First-principles data

GW (G₀W₀@PBE) gives AlBN2 (P-4m2) (+1.5% biaxial strain in the (001) plane) a computed band gap of 4.40 eV.
r2SCAN gives GaBAs<sub>2</sub> (P-4m2) (under biaxial strain of +1.2% in the (001) plane) a strain normal to the (001) plane of -0.756 %.
r2SCAN gives BN (Fmm2) (pressurized to 1 GPa) a computed band gap of 3.79 eV. In experiments on BN (hexagonal, P63/mmc) at ambient pressure, the band gap is 6.0 eV (direct).
PBEsol predicts that PbTe (Fm-3m) (lattice parameters set to BaTe values) has a Poisson's ratio (Hill average) of 0.078, a longitudinal speed of sound in a polycrystal of 2.252 km/s, a transverse speed of sound in a polycrystal of 1.523 km/s and an elastic Debye temperature of 142.5 K. As measured, unstrained PbTe (NaCl type, Fm-3m) has a transverse speed of sound of 1600 m/s. As measured, unstrained PbTe (phase not stated) has a Debye temperature of 136 K (100 K). As measured, unstrained PbTe (rock salt, Fm-3m) has a Poisson's ratio of 0.28 (ultrasonic sound velocity). As measured, unstrained PbTe (rock-salt, Fm-3m) has a longitudinal speed of sound of 2910 m/s, or 2.91 km/s (ultrasonic).